Simulation summary

At the r2SCAN meta-GGA level, RhSr2SbO6 in #148 shows a ρ of 6.55 g/cm3, an energy relative to competing phases of 23 meV per atom and an E_coh of 4.99 eV atom⁻¹.
At the r2SCAN meta-GGA level, CrP3 in #62 shows a formation enthalpy of -0.34 eV atom⁻¹.